Simulation summary

r2SCAN meta-GGA predicts that a neutral B vacancy in W3B2 (space group P4/mbm) (30-atom cell) has a mean outward NN displacement Δr around the defect of -0.006 angstrom and a largest displacement magnitude among host-lattice atoms of 0.040 angstrom.